With r2SCAN, we obtain for In2BaO4 (space group Fd-3m, no. 227) an electrons per atom (filled shells, O 2p) of 5.1 and a band centre from the valence band top (filled shells, O 2p) of -1.50 eV.

Calculations on Bi3Pd4Ba2Li (space group P-4m2, no. 115) with r2SCAN+rVV10 yield an interband ε2 (3 eV) of 7.6 and an interband ε2 (5 eV) of 5.5.

With r2SCAN, we obtain for VTa12 (space group R-3m, no. 166) an interband ε2 (3 eV) of 19 and an interband ε2 (5 eV) of 10.

Calculations on YbNaCs2Br6 (space group Fm-3m, no. 225) with r2SCAN+rVV10 yield a nearest neighbours (Yb–Br) of 2.73 Å, a nearest neighbours (Na–Br) of 2.84 Å and a nearest neighbours (Cs–Br) of 3.94 Å.

With r2SCAN, we obtain for AlZn2Ni3 (space group P-3m1, no. 164) a calculated band gap of 0.00 eV.

Calculations on ZnTlCsCl4 (space group P2_1/m, no. 11) with r2SCAN shifted to the HSE06 gap with spin–orbit coupling yield a refractive index at 589 nm (along b) of 1.83, a refractive index at 589 nm (at 5° from c) of 1.87 and a refractive index at 589 nm (nearly perpendicular to the bc plane) of 1.88.

Calculations on Zr8C2O (space group C2/m) with r2SCAN yield a plasma frequency of 2.39 eV, a rms Fermi velocity of 2.96 ×10⁵ m/s, a resistivity times mean free path of 26.9 ×10⁻¹⁶ Ω m², a lowest plasma frequency of 1.98 eV, a highest plasma frequency of 2.69 eV and a resistivity times mean free path along best axis of 22.7 ×10⁻¹⁶ Ω m².

With r2SCAN, we obtain for Rb3Cd2SnF9 (space group P-3m1) a nearest neighbours (Cd–F) of 2.21 Å, a nearest neighbours (Sn–F) of 2.33 Å and a nearest neighbours (Rb–F) of 3.13 Å.

With r2SCAN+rVV10, we obtain for Pu2CeNaSe4 (space group P2/m, no. 10) a magnetic moment of 0.00 μB/atom.

With HSE06, we obtain for Sn2Zn2RbCs3 (space group Pm, no. 6) a calculated least direct gap of 0.93 eV, a calculated band gap with spin-orbit coupling of 0.94 eV and a calculated least direct gap with spin-orbit coupling of 0.94 eV.

Calculations on Mn2MoWP4 (space group P-6m2, no. 187) with r2SCAN (remark: metallic, and in good metals electrons carry most of the heat) yield a bulk over shear modulus of 1.28, a longitudinal sound speed of 6.32 km/s, a transverse sound speed of 3.91 km/s, a mean sound speed of 4.31 km/s, a Debye temperature of 533 K and a minimum lattice thermal conductivity of 1.4 W/(m K).

With r2SCAN+rVV10, we obtain for Tl12Cs2O7 (space group P-3, no. 147) a volume of 24.6 Å³/atom.

Calculations on KNa2MnCl6 (space group P1) with r2SCAN+U+rVV10 shifted to the HSE06 gap yield a calculated onset above band gap of 0.05 eV, an onset of direct absorption at 10 per μm of 3.19 eV, a direct absorption at 589 nm of 0.00 per μm and an efficiency of an ideal solar cell 0.5 μm thick by direct absorption of 14.6 %.

Calculations on VYSb3 (space group Pbcm, no. 57) with r2SCAN yield a volume of 24.3 Å³/atom.

With r2SCAN, we obtain for AuSbO3 (space group C2/m) an absorption of a small sphere in water (400 to 700 nm) of 0.67 μm²/μm³ and an absorption of a small sphere in water (700 to 1350 nm) of 0.26 μm²/μm³.

Calculations on SnAl2Ir2RhY3 (space group Amm2, no. 38) with r2SCAN yield a field gradient Vzz (Sn) of -5.47 ×10²¹ V/m² and a field gradient's asymmetry (Sn) of 0.17.